Within r2SCAN+rVV10, O'3-sodium nickel oxide is found to have a calculated band gap of 0.2 eV.
Within r2SCAN+rVV10, TlBiCdTe3 in P63mc is found to have a magnetic moment of 0.0 μB/atom.
Within DFT (PBE), BaCaPb in Pnma is found to have a magnetic moment of 0.0 μB/atom.
Within r2SCAN+rVV10, LiBaBi in Pnma is found to have a density of 6.12 g/cm³, an energy above competing phases of -68 meV/atom and a cohesive energy of 3.16 eV/atom.
TlAuBr4 in C2/m was studied in hybrid DFT (HSE06), where its calculated least direct gap equals 1.42 eV.
Within r2SCAN+rVV10, Ni3UO6 in R-3 is found to have a largest atomic moment of 1.61 μB, a magnetisation of 0.00 T and a lead of parallel spins over the best other order of -2.5 meV per magnetic atom.
CeNiSn in F-43m was studied in DFT (PBE), where its calculated least direct gap equals 0.29 eV.
AgBiOCl2 in P21/m was studied in r2SCAN+rVV10, where its magnetic moment equals 0.0 μB/atom.
Li4SeS2 in Cm was studied in DFT (r2SCAN), where its volume equals 18 Å³/atom.
Within DFT (r2SCAN), LiReN2 in P63/mmc is found to have a formation energy of -0.7 eV/atom.
LiCo2SnO6 in C2/m was studied in DFT (PBE), where its magnetic moment equals 0.1 μB/atom.
La4Mn3HfO12 in P-1 was studied in DFT (PBE), where its largest atomic moment equals 3.95 μB, its magnetisation equals 0.00 T and its lead of parallel spins over the best other order equals -6 meV per magnetic atom.